Task: estimate the DSH result for a Be_Zn center in zincite (ZnO) (substituted fraction x = 1/18).
Answer: theoretical widest gap near the Fermi level 3.371 eV and theoretical gap between filled and empty levels 3.371 eV
Experiment gives undoped ZnO (P63mc) a band gap of 3.4 eV (298 K).

Task: estimate the r2SCAN+D3(BJ)-ATM result for the (001) surface of Mo1 O6 Sc2 in No. 136 (13.9 Å thick layer).
Answer: surface energy 1.60 J/m²

Task: estimate the HSE result for the (100) surface of As1 Cd1 K1 in No. 129 (6.8 Å thick layer).
Answer: electron affinity 2.94 eV

Task: estimate the r²SCAN result for the (010) surface of Cu5 Ni1 in No. 38 (5.0 Å thick layer).
Answer: theoretical band gap 0.00 eV